r2SCAN meta-GGA predicts that the (001) facet of GaHg₂CsSe₄ [I222] (4.6 Å film) has a surface energy γ of 0.14 J m⁻².
PET-OMat-S (machine-learned potential) gives Ga₅Cu₂Ba [Immm] a formation energy from the elements of -0.27 eV per atom.
DFT (PBEsol) predicts that the (100) surface of LaCuRhGe2 [I-4m2] (8.4 Å film) has a surface energy γ of 1.31 J m⁻².
r2SCAN+SOC gives a neutral Ir vacancy in Ru3IrCu2Al6 [P4/mmm] (48-atom cell, from the pure elements) (remark: doubtful: it includes the strain energy of another functional's geometry) a formation energy E_f of 1.48 eV.
optB88-vdW predicts that a neutral Pb vacancy (site 1 of 2) in Pb2TiSnO6 [R3] (30-atom cell, from the pure elements) (remark: doubtful: it includes the strain energy of another functional's geometry) has a formation energy E_f of 4.91 eV.
optB86b-vdW+U+SOC predicts that the (11-20) facet of CrRbSe₂ [P-3m1] (3.8 Å film) has a calculated band gap of 0.00 eV.
r2SCAN+rVV10 gives a neutral K interstitial in RbKZnGe [Amm2] (32-atom cell, from the pure elements) a formation energy E_f of 1.54 eV.
HSE06 hybrid DFT predicts that a (111)-oriented slab of Zn₂Pd₆B (about 9 Å thick (on the ordered crystal's own axes)) has a calculated band gap of 0.00 eV.
DFT (PBEsol) predicts that a phosphorus atom occupying a nitrogen lattice site (P_N) in anti-ReO3-type Na₃N (1 in 8) has a DOS within ~0.4 eV of EF of 0.574 states/eV per atom.
In the lab, In2O3 (R-3c) shows a band gap of 3.0 eV (corundum type, approximate). HSEsol gives corundum-type In₂O₃ a calculated band gap of 2.57 eV.
r2SCAN meta-GGA gives V₂RuBaO₈ [P-3m1] a magnetization M of 0.17 μB per atom.
rVV10 predicts that a neutral Te interstitial in W2MoVTe8 [Imm2] (24-atom cell) has a DOS within ~0.4 eV of EF of 0.257 states/eV per atom, a spin polarization near the Fermi level of 0.10 %, a cell spin magnetic moment of 0.298 Bohr magnetons and a maximum local spin moment of 0.512 Bohr magnetons.
DFT (PBEsol) gives the (10-10) facet of SnCe [P6₃/mmc] (3.8 Å film) a surface energy γ of 0.82 J m⁻².
DFT (PBEsol) predicts that a (001) film of Fe2Ir5Ni2 (about 11 Å thick (on the ordered crystal's own axes), with Ru for the outermost Fe) has an E_vac − EF of 5.33 eV.
DFT (PBEsol) gives Ag₂CaSiS₄ [I222] a hole effective mass (harmonic mean over directions) of 0.350 mₑ and a median optical excitation energy of 5.121 eV.
Stillinger-Weber (force field) predicts that Zn6TeS5 [P31m] has a bulk modulus K of 76 GPa.
HSE06 hybrid DFT predicts that Au₃AgK₄C₈ [Fmmm] (remark: doubtful) has a hole effective mass (harmonic mean over directions) of 0.758 mₑ.
AM05 predicts that a neutral magnesium monovacancy (V_Mg) (site 1 of 3) in Cd₃Mg₃S₄Te₂ [Pm] (24-atom cell) (remark: doubtful: the moment doesn't fit the electron count, so bands are partly filled on this k-mesh) has a cell spin magnetic moment of 1.037 Bohr magnetons and a maximum local spin moment of 0.171 Bohr magnetons.
HSE06 hybrid DFT gives the (110) facet of AlTi₃O [Cmcm] (8.7 Å film) (remark: doubtful: it includes the strain energy of another functional's geometry) a surface energy γ of 2.21 J m⁻².
r2SCAN+rVV10 gives MgScHfFe [P4mm] a formation energy from the elements of 0.02 eV per atom.
Experimentally, SnCaO3 (perovskite type, Pnma) has a density of 5.572 g/cm³ (X-ray cell volume). HSE06 hybrid DFT predicts that SnCaO₃ [Cmcm] has a lattice constant a of 3.120 angstrom, a lattice constant b of 10.37 angstrom, a unit-cell edge length c of 7.525 angstrom, a theoretical density of 5.643 g/cm^3, an average distance from each atom to its closest neighbor of 2.120 angstrom and a smallest interatomic separation of 2.047 angstrom.
WC gives IrPt2PdSi4 [Pm] a DOS within ~0.4 eV of EF of 0.239 states/eV per atom.
HSE06 hybrid DFT gives a (100)-oriented slab of CuCaP₂ (about 10 Å thick (on the ordered crystal's own axes), with Y for the outermost Ca) a magnetization M of 0.01 μB per atom.
MACE-MPA-0 (machine-learned potential) predicts that a silver atom occupying a palladium lattice site (Ag_Pd) in AlPd [P2₁3] (1 in 16) has an energy of substitution of 1.62 eV.